DFT-LDA predicts that CdHgSTe (R3m) (ε_biax = -3.6% in the (10-10) plane, all other strains zero) has a calculated bandgap of 0.00 eV.

r2SCAN meta-GGA predicts that zinc-blende Si0.5Ge0.5 (F-43m) (at p = 4.5 GPa) has a B0 of 103 GPa.

DFT-LDA gives D019 Ti3In (P63/mmc) (remark: doubtful: it includes the strain energy of another functional's geometry) an E_form of -0.17 eV atom⁻¹.

HSE06 hybrid DFT predicts that Hf2ZrRh (P4/mmm) (under uniaxial strain of +0.8% in the [110] direction) has a calculated bandgap of 0.00 eV.

AM05 predicts that VIr2Zn (P4/mmm) (under biaxial strain of -1% in the (001) plane) has a volume per atom of 13.4 Å³ per atom.

DFT (PBEsol) gives Cd2SeTe (R-3m) a density of 7.285 g cm⁻³, an average nearest-neighbor distance ⟨dNN⟩ of 2.882 Å, an a-axis length of 4.089 Å, a lattice parameter c of 40.74 Å and an average distance from the Cd site to its 6 nearest neighbors of 2.910 Å.

DFT (PBEsol) gives Sc4Au4SnGe3 (P-43m) a VRH shear modulus G of 46.14 GPa, a modulus of elasticity (Hill average) of 120.9 GPa, a maximum zone-centre phonon frequency ω_max of the modelled cell of 255.4 cm⁻¹, an alloy formation enthalpy from the F-43m parent compounds ScAuSn and ScAuGe of 10.60 meV atom⁻¹, an isotropic Poisson ratio (VRH) of 0.310 and a polycrystalline P-wave velocity of 4.355 km s⁻¹.

DFT (PBEsol) predicts that Fr2WOCl5 (I4mm) (under biaxial strain of +1% in the (001) plane) has a lowest optical-branch frequency at the BZ center (negative for an imaginary mode) of 20.78 cm⁻¹.

HSE06 hybrid DFT predicts that VWSe2Te2 (P-6m2) (remark: doubtful: it includes the strain energy of another functional's geometry) has an E_form of -0.50 eV atom⁻¹.

r2SCAN meta-GGA predicts that LaY4Si2O12 (C2/m) has an E_form of -3.45 eV atom⁻¹.

LDA (VWN) predicts that CaTi2Ir3 (P4/mmm) has a D(E) averaged from about 0.4 eV below to about 0.4 eV above EF of 0.635 states/eV per atom.

r2SCAN+D3(BJ) predicts that ordered GaSe0.75S0.25 (P63mc) (under biaxial strain of -2.4% in the (0001) plane) has a perpendicular strain ε⊥ along the (0001) normal of 1.305 %.

DFT-LDA predicts that 1T-vanadium diselenide (under uniaxial strain of -1% in the [0001] direction) (remark: doubtful) has a strain-induced change in total energy of 0.390 meV atom⁻¹ and a uniaxial normal stress (compression negative) of -0.438 GPa.

DFT (PBEsol) gives NiPt3 (R-3m) a density of 19.12 g cm⁻³, an average nearest-neighbor distance ⟨dNN⟩ of 2.704 Å and an average distance d_avg from Ni to the 12 nearest atoms of 2.704 Å.

r2SCAN meta-GGA gives EuOH (R-3m) a maximum local spin moment of 6.085 μ_B.

PET-MAD-S 1.6 (machine-learned potential) gives W2Ti2GeSi7 (P4mm) a volume per atom of 13.8 Å³ per atom.

r2SCANh predicts that YSc2AlN4 (Cmmm) (under biaxial strain of +3.6% in the (010) plane) has a calculated bandgap of 1.29 eV.

DFT (PBEsol) gives Zr5VC6 (P-3m1) an E_form of -0.81 eV atom⁻¹.

WC gives Zr4ZnGa (I422) a D(E) averaged from about 0.2 eV below to about 0.2 eV above EF of 0.897 states/eV per atom.

WC predicts that BaMoS4 (I41/a) has a calculated bandgap of 1.04 eV.

r2SCAN+D3(BJ)-ATM gives YScF6 (Fm-3m) a mean high-frequency relative permittivity of 1.995, a n_avg (long-wavelength limit, mean over directions) of 1.413 and a birefringence Δn (ne − no) of 0.000.

r2SCAN+D3(BJ) gives NaTaOCl4 (C2) (under biaxial strain of -0.8% in the (100) plane) a volume per atom of 22.1 Å³ per atom.

HSE06 hybrid DFT predicts that Sc2PbTiO6 (R3) (under biaxial strain of +1.2% in the (0001) plane) has a calculated lowest direct band-gap energy E_dir of 3.917 eV.

DFT (PBEsol) gives Ni2Ge (P63/mmc) (+0.5% biaxial strain in the (11-20) plane) a lowest optical-branch frequency at the BZ center (negative for an imaginary mode) of 95.05 cm⁻¹.